First-principles data

Gd4GeO8 in Pnma | r2SCAN meta-GGA | elastic modulus c44 50.2 GPa | elastic modulus c55 55.2 GPa | elastic modulus c66 57.2 GPa
ZnCo2V in Fm-3m | r2SCAN meta-GGA | elastic modulus c11 282 GPa | elastic modulus c12 140 GPa | elastic modulus c44 142 GPa
Ag5La4Sr in P4/mmm | r2SCAN meta-GGA | elastic modulus c11 67.7 GPa | elastic modulus c12 38.6 GPa | elastic modulus c13 38.7 GPa | elastic modulus c33 70.5 GPa | elastic modulus c44 20.4 GPa | elastic modulus c66 22.9 GPa
SnCrSe3 in R-3 | r2SCAN meta-GGA | elastic modulus c11 103 GPa | elastic modulus c12 48.7 GPa | elastic modulus c13 45.7 GPa | elastic modulus c33 89.0 GPa | elastic modulus c44 27.8 GPa | elastic modulus c14 -3.0 GPa
FeMnLa2O6 in P-1 | r2SCAN+U | elastic modulus c11 249 GPa | elastic modulus c12 133 GPa | elastic modulus c13 127 GPa | elastic modulus c22 239 GPa | elastic modulus c23 126 GPa | elastic modulus c33 277 GPa
In3Pt2MgCa2 in Cm | r2SCAN meta-GGA | elastic modulus c11 90.5 GPa | elastic modulus c12 57.9 GPa | elastic modulus c13 42.6 GPa | elastic modulus c22 88.6 GPa | elastic modulus c23 73.3 GPa | elastic modulus c33 98.5 GPa
ScAs3S6 in P21/m | r2SCAN+rVV10 | elastic modulus c44 23.2 GPa | elastic modulus c55 8.2 GPa | elastic modulus c66 27.9 GPa | elastic modulus c15 6.5 GPa | elastic modulus c25 1.7 GPa | elastic modulus c35 -0.5 GPa
PdRh2La4 in I-42d | r2SCAN meta-GGA | elastic modulus c11 92.6 GPa | elastic modulus c12 39.3 GPa | elastic modulus c13 42.8 GPa | elastic modulus c33 93.2 GPa | elastic modulus c44 11.9 GPa | elastic modulus c66 10.8 GPa